Computed values

## Y₂AuSn (space group P2₁/m)
r2SCAN meta-GGA results
ρλ product along the least favorable axis: 38.9 ×10⁻¹⁶ Ω m²

## Ba6CuIn2N (space group C2/m)
r2SCAN meta-GGA results
average Bader charge of Ba: 1.10 e
average Bader charge of Cu: -0.99 e
average Bader charge of In: -1.89 e
average Bader charge of N: -1.84 e

## LaAgZn₂ (space group F-43m)
r2SCAN meta-GGA results
mean La Bader volume: 21.6 Å3
mean Ag Bader volume: 23.0 Å3
mean Zn Bader volume: 19.8 Å3

## Ca3AsCl3 (space group Pm-3m)
HSE06 hybrid DFT results
theoretical minimum vertical gap between the valence and conduction bands: 2.73 eV
theoretical band gap including spin-orbit coupling: 2.66 eV

## C₁₄H₁₀N₄O₆S (space group P-1)
r²SCAN+rVV10 results
energy above the convex hull: 536 meV/atom
cohesive energy: 4.90 eV per atom
density: 1.69 g/cm³

## GdNiSi₂ (space group Cmcm)
r2SCAN meta-GGA results
mean imaginary dielectric constant ε₂ due to interband transitions at wavelengths of 800 to 2500 nm: 21

## Ba₆Rh₂Au (space group C2/m)
r2SCAN meta-GGA results
cell volume per atom: 44.4 Å³ per atom

## Na₄Yb₂SiP₄ (space group Cc)
r2SCAN meta-GGA results
average Bader charge of Na: 0.81 e
average Bader charge of Yb: 1.42 e
average Bader charge of Si: 1.78 e
average Bader charge of P: -1.96 e